Simulation summary

Within PBE+D3(BJ), MoReS2TeSe in Pm (2/2 superlattice) is found to have an average bond length from Se to its 3 closest atoms of 2.543 Å and an average bond length from Te to its 3 closest atoms of 2.741 Å.
SrSeO3 in P21/m was studied in GGA-PBEsol, where its average bond length from Se to its 3 closest atoms equals 1.713 Å.